DFT results

PET-MAD-S 1.6 (machine-learned potential) gives zirconium dialuminide (P6/mmm) (under uniaxial strain of -1.5% in the [1-100] direction) a mean atomic volume of 17.9 Å3/atom. optB86b-vdW+U predicts that chalcopyrite copper aluminium ditelluride ((001) in-plane biaxial strain of -0.8%) has a mean atomic volume of 27.5 Å3/atom.